Calculated properties

[r²SCAN+rVV10] PtMoSe3Te [P3m1], point defect I(Te), 1 in 4 (remark: doubtful: it includes the strain energy of another functional's geometry): substitutional energy = 0.6 eV
[DFT (PBEsol)] Ni2B [I4/mcm], point defect O(B), 1 in 8: substitutional energy = 1.7 eV
[r2SCAN meta-GGA] TaTi3Si4 [Pmmm], point defect Sb(Si) (site 2 of 2), 1 in 16 (remark: doubtful: it includes the strain energy of another functional's geometry): substitutional energy = 1.0 eV
[DFT-LDA] Al4Sb2AsP [P-42m], Mg substituting for Al, 1 in 16 (remark: doubtful: it includes the strain energy of another functional's geometry): substitutional energy = 0.4 eV
[MACE-MPA-0 (machine-learned potential)] Mo3CrN4 [P-3m1], V substituting for Cr, 1 in 4: substitutional energy = -1.2 eV
[vdW-DF2] GeFe2O4 [I4_1/amd], point defect Ga(Ge), 1 in 4 (remark: doubtful: it includes the strain energy of another functional's geometry): substitutional energy = -1.6 eV
[DFT (PBE)] Ti6Ir7Al16 [Fm-3m], point defect Zr(Ti), 1 in 6: substitutional energy = -0.5 eV
[MS2] ordered In0.6Al0.4P [Cm], point defect Sb(P) (site 4 of 5), 1 in 15 (remark: doubtful: it includes the strain energy of another functional's geometry): substitutional energy = 1.2 eV
[SCAN] MgCu2-type ZrV2, point defect Sc(Zr), 1 in 8 (remark: doubtful: it includes the strain energy of another functional's geometry): substitutional energy = 0.8 eV
[rSCAN] AgCuIn4 [I422], point defect Li(Ag), 1 in 4 (remark: doubtful: it includes the strain energy of another functional's geometry): substitutional energy = -0.5 eV
[DFT (PBEsol)] Na2LiSbO4 [P-6m2], point defect In(Li), under -1% of biaxial strain in the (0001) plane (on the ordered crystal's own axes), 1 in 4: substitutional energy = -0.8 eV
[r2SCAN meta-GGA] Ir4Mn3Al [Im-3m], point defect Si(Mn), 1 in 12 (remark: doubtful: it includes the strain energy of another functional's geometry): substitutional energy = -0.9 eV
[LAK] Zr2CN [P-3m1], point defect Cl(C) (site 2 of 2), 1 in 9 (remark: doubtful: it includes the strain energy of another functional's geometry): substitutional energy = 0.4 eV
[PW91] Pd2Si [I4/mmm], Au substituting for Pd, under +1.5% of biaxial strain in the (001) plane, 1 in 16 (remark: doubtful: it includes the strain energy of another functional's geometry): substitutional energy = 1.2 eV
[MACE-MPA-0 (machine-learned potential)] Ga2InN3 [P3m1], point defect Ge(In), 1 in 4: substitutional energy = -0.8 eV
[optB86b-vdW] 4H-Ge, point defect Al(Ge) (site 2 of 2), 1 in 32 (remark: doubtful: it includes the strain energy of another functional's geometry): substitutional energy = 0.2 eV
[SevenNet-l3i5 (machine-learned potential)] rock salt CaTe, point defect S(Te), 1 in 16: substitutional energy = -0.6 eV
[vdW-DF-cx] Sn5Ge2Si5 [Pmm2], Ga substituting for Si (site 4 of 5), 1 in 10 (remark: doubtful: it includes the strain energy of another functional's geometry): substitutional energy = -0.1 eV
[DFT (PBEsol)] Ru2Co3Si5 [P4/mmm], Ir substituting for Co (14-fold site), 1 in 12: substitutional energy = 0.5 eV
[PET-OMat-S+D3(BJ) (machine-learned potential)] Ga6PAs5 [P3m1], Si substituting for Ga (site 4 of 6), 1 in 18: substitutional energy = 1.1 eV
[vdW-DF-C09] GaAl2N3 [Cmc2_1], point defect Hg(Ga), 1 in 4 (remark: doubtful: it includes the strain energy of another functional's geometry): substitutional energy = 4.7 eV
[DFT (PBEsol)] Si4Ge3C [P-43m], point defect N(Ge), 1 in 12: substitutional energy = -0.1 eV
[DFT (PBEsol)] HfZrCN [R3m], point defect P(N) (next to 6 Hf), 1 in 8: substitutional energy = 3.1 eV
[DFT-LDA] ordered Zr0.5Ti0.5Si [Pmc2_1], point defect In(Si) (next to 2 Si, 3 Ti and 4 Zr), 1 in 16 (remark: doubtful: it includes the strain energy of another functional's geometry): substitutional energy = 2.2 eV